Calculated properties

We ran DFT (PBE) on HfNiSi4Ti2 [Pm, no. 6] (remark: doubtful: it includes the strain energy of another functional's geometry) and found that its ΔEf is -0.5 eV atom⁻¹.

We ran DFT (PBE) on BaSrZnAs2 [P3m1] (remark: doubtful: it includes the strain energy of another functional's geometry) and found that its ΔEf is -0.8 eV atom⁻¹.

When Pt3Si4Zr [Pm, no. 6] is calculated with WC (remark: doubtful: it includes the strain energy of another functional's geometry), the ΔEf is -0.6 eV atom⁻¹.

We ran SCAN on Fe8Hf3W [P3m1, no. 156] (remark: doubtful: it includes the strain energy of another functional's geometry) and found that its ΔEf is -0.1 eV atom⁻¹.

We ran DFT (PBEsol) on C4Nb3W [Pm-3m, no. 221] and found that its ΔEf is -0.4 eV atom⁻¹.

When BiCdPRu [R3m, no. 160] is calculated with DFT (PBE), the ΔEf is 0.0 eV atom⁻¹.

We ran PBE+U on CsBaVO3 [Cmce] and found that its ΔEf is -2.4 eV atom⁻¹.

We ran PET-OMat-S (machine-learned potential) on ZrHf3Si4 [Pmm2] and found that its ΔEf is -0.5 eV atom⁻¹.

When CdPbSSe [P-6m2, no. 187] is calculated with r²SCAN+rVV10 (remark: doubtful: it includes the strain energy of another functional's geometry), the ΔEf is -0.5 eV atom⁻¹.

When Hf2O8TiZr [I-42m, no. 121] is calculated with DFT-LDA (remark: doubtful: it includes the strain energy of another functional's geometry), the ΔEf is -3.7 eV atom⁻¹.

When Ba2Hf3O9Sr [P4/mmm, no. 123] is calculated with DFT (PBE) (remark: doubtful), the ΔEf is -3.3 eV atom⁻¹.

We ran DFT (r2SCAN) on Ga9Pb [C2, no. 5] (remark: doubtful: it includes the strain energy of another functional's geometry) and found that its ΔEf is 0.1 eV atom⁻¹.

When AgRb5Se3 [P-62m, no. 189] is calculated with revPBE+D3(BJ) (remark: doubtful: it includes the strain energy of another functional's geometry), the ΔEf is -0.8 eV atom⁻¹.

When C2Hf2NTi [P3m1, no. 156] is calculated with DFT (PBE), the ΔEf is -1.2 eV atom⁻¹.

We ran DFT (PBE) on Mo2Ru3 [P-3m1, no. 164] (remark: doubtful: it includes the strain energy of another functional's geometry) and found that its ΔEf is 0.1 eV atom⁻¹.

We ran DFT (PBEsol) on B2NSb [P-3m1, no. 164] (remark: doubtful: it includes the strain energy of another functional's geometry) and found that its ΔEf is 0.4 eV atom⁻¹.

When HfO6Pb2Sn [P4mm, no. 99] is calculated with RPBE (remark: doubtful: it includes the strain energy of another functional's geometry), the ΔEf is -1.9 eV atom⁻¹.

When Ba3ZrNb2O9 [P4/mmm] is calculated with DFT (PBEsol), the ΔEf is -3.1 eV atom⁻¹.

When AsGaIn4P4 [Imm2, no. 44] is calculated with DFT-LDA, the ΔEf is -0.2 eV atom⁻¹.

We ran PET-OMAD-S (machine-learned potential) on B5P6Sc [Amm2, no. 38] (remark: doubtful: it includes the strain energy of another functional's geometry) and found that its ΔEf is 0.2 eV atom⁻¹.

We ran DFT (PBEsol) on AgNaSe [P4/nmm, no. 129] and found that its ΔEf is -0.6 eV atom⁻¹.

When hafnium nitride [P63/mmc, no. 194] (NiAs-type starting geometry) is calculated with DFT (PBE) (remark: doubtful: it includes the strain energy of another functional's geometry), the ΔEf is -1.3 eV atom⁻¹. When HfN (cubic, Fm-3m) is measured, the formation enthalpy is -373.6 kJ/mol (298 K).

When CuNi [I41/amd, no. 141] is calculated with DFT (PBEsol) (remark: doubtful: it includes the strain energy of another functional's geometry), the ΔEf is 0.1 eV atom⁻¹.

We ran PW91 on Al4NbSb4Sc2V [C222, no. 21] (remark: doubtful: it includes the strain energy of another functional's geometry) and found that its ΔEf is -0.2 eV atom⁻¹.

We ran r²SCAN+rVV10 on O9Pb3Ti2Zr [Cmm2, no. 35] (remark: doubtful: it includes the strain energy of another functional's geometry) and found that its ΔEf is -2.6 eV atom⁻¹.

When As3In7NP3 [Imm2, no. 44] is calculated with DFT (PBEsol), the ΔEf is -0.1 eV atom⁻¹.

We ran DFT (PBE) on O6SnSr2Ti [I4/m, no. 87] and found that its ΔEf is -2.7 eV atom⁻¹.

When FeLa2RhSc2 [Pnma, no. 62] is calculated with DFT (PBE), the ΔEf is -0.2 eV atom⁻¹.

We ran DFT (PBE) on AgBiTa4O12 [P-1] and found that its ΔEf is -2.3 eV atom⁻¹.

We ran LAK on VMo2S3Se3 [P3m1] (remark: doubtful: it includes the strain energy of another functional's geometry) and found that its ΔEf is -0.8 eV atom⁻¹.

We ran AM05 on As2In3Sb [Cm, no. 8] (Cm-type order, 44% pairs of dissimilar atoms) (remark: doubtful: it includes the strain energy of another functional's geometry) and found that its ΔEf is -0.1 eV atom⁻¹.

When Zr4Mo5Fe3 [C2/m] is calculated with DFT (PBE), the ΔEf is -0.1 eV atom⁻¹.